Computed values

r2SCAN run on Ba2Au3Zn4Ga in P-4m2 finished: DOS(EF) (with SOC) = 0.45 per eV per atom
r2SCAN run on CaMg6In4 in P-6m2 finished: bulk modulus = 42 GPa
r2SCAN run on TmWO4Br in P-1 finished: mean atomic volume = 17.4 Å^3/atom
r2SCAN run on tetragonal ZnAg8 in I4/mmm finished: mean interband ε″ (800–2500 nm) = 12
r2SCAN shifted to the HSE06 gap run on matlockite-type barium chlorofluoride finished: RI (long-wavelength limit) = 1.68, optical permittivity ε_opt = 2.83, refractive index at 589 nm = 1.70, Δn(λ → ∞) = 0.011, refractive-index anisotropy at 589 nm = 0.012, Abbe number = 57 [experiment: refractive index 1.64 (tetragonal, at 589 nm, single index listed)]
r2SCAN+rVV10 run on TlSnSbBr6 in P42nm finished: E_f = -0.72 eV atom⁻¹
r2SCAN run on tetragonal Cu3Ca5 in P4/mmm finished: CIELAB lightness L* = 87, CIELAB a* = -1, CIE b* = 21, CIE 1976 a,b chroma = 21
r2SCAN+rVV10 run on monoclinic C4H6ClCuN10 in P2/c finished: E_f = 0.13 eV atom⁻¹
r2SCAN+U+rVV10 run on monoclinic VIn2Cl2F2 in C2/m finished: net spin moment = 0.00 Bohr magnetons per atom
r2SCAN+rVV10 shifted to the HSE06 gap run on SmPaSe4 in C2/m finished: RI (long-wavelength limit) = 2.60, optical permittivity ε_opt = 6.75, refractive index at 589 nm = 2.96, Δn(λ → ∞) = 0.375, refractive-index anisotropy at 589 nm = 0.603, direct absorption edge (α = 1 μm⁻¹) = 2.18 eV
r2SCAN+rVV10 run on hexagonal BiBaNa in P-62m finished: E_f = -0.97 eV atom⁻¹
r2SCAN run on orthorhombic In2RhMg2 in Ibam finished: unscreened plasma energy of the conduction electrons = 5.01 eV, minimum Drude plasma frequency over polarization directions = 3.82 eV, lowest plasmon energy = 12.13 eV, plasmonic quality factor −ε1/ε2 at 633 nm = 0.60, absorptance averaged over the solar spectrum in the opaque limit = 28 %, light transmittance τv of a 10 nm layer = 25 %
r2SCAN run on tetragonal ZnPt5Fe4 in P4/mmm finished: mean atomic volume = 13.9 Å^3/atom
r2SCAN+rVV10 run on Cs3PaNp2Te6 in C2/m finished: net spin moment = 0.83 Bohr magnetons per atom
r2SCAN run on tetragonal Fe5VHf4 in P4/mmm finished: net spin moment = 0.24 Bohr magnetons per atom
r2SCAN run on monoclinic SnCaP4O12 in C2/c finished: effective mass of electrons at an angle of 8° to the crystallographic a axis = 1.5 m_0, electron effective mass along [010] = 4.9 m_0, effective mass of electrons at an angle of 8° to the normal of the ab plane = 6.2 m_0